First-principles data

We ran rev-vdW-DF2//r2SCAN+rVV10 on tricarbonyl(trimethylenemethane)ruthenium adsorbed on Si-CH3-terminated amorphous SiO2 (4.1 groups per nm²) (1.45 nm² cell) (remark: not checked against measurements; one patch of a glass that a learned potential made; the slab may have a lower form) and found that its adsorption energy of the intact molecule, negative when bound is -0.48 eV. When an O atom (bonded to 2 Ga and 1 Zn; 3.84 Å from the defect) at an O vacancy (charge 0; the missing O was bonded to 1 Ga and 2 Zn; nearest metals Zn at 1.6 Å, Ga at 1.7 Å, Zn at 1.8 Å, Zn at 2.7 Å and Zn at 3.3 Å) in amorphous-phase InGaZnO4 is calculated with DFT (r2SCAN) (remark: such values missed their lab check; a learned potential made the glass), the C_Q(¹⁷O) is 5.11 MHz and the quadrupolar asymmetry parameter ηQ is 0.13.